- (001) Mo₂Si₆W surface in C222, film thickness 19.7 Å: PET-MAD-S 1.6 (machine-learned potential) surface energy γ 1.8 J/m^2
- (110) C₂NbTa surface in P4/mmm, film thickness 4.5 Å: PET-OMAD-S (machine-learned potential) surface energy γ 1.7 J/m^2
- TaPtAs2Br2 in Pm, sheet, 1 layer: DFT (PBE) theoretical E_gap 0.0 eV
- (101) C16 FeZr₂ surface, film thickness 6.3 Å: DFT (r2SCAN) surface energy γ 1.9 J/m^2
- HfIr₃ in Pm-3m, Ti_Hf, 1/8 substitution: LAK density of electronic states g(E) within roughly 0.4 eV on either side of the Fermi level 0.640 states/eV per atom
- (001) B1 CNb surface, film thickness 6.7 Å: optB88-vdW (remark: doubtful: it includes the strain energy of another functional's geometry) surface energy γ 1.7 J/m^2 [measured: CNb (Fm-3m): mean surface energy 2.35 J/m²]
- wolframite-type MnMoO₄, Ga_Mn, 1/4 substitution: DFT (PBE) (remark: not the ground state) total magnetization of the cell 14 Bohr magnetons, largest local magnetic moment (spin contribution) 4.079 Bohr magnetons
- body-centered cubic Ba: PET-OMat-S (machine-learned potential) compression modulus 8 GPa [measured: bulk modulus 10.3 GPa (300 K)]